First-principles data

Calculations on the aqueous [Au(SO$_{4}$)(OH)]²⁻ ion (linear, singlet, ligand bound by 1 sulfuryl O; ligand, in any protonation state: sulfate) with B3LYP-D4/C-PCM with no outer waters yield a bond length from Au to the ligand's sulfuryl O of 2.055 Å and a bond length from Au to hydroxide of 2.010 Å.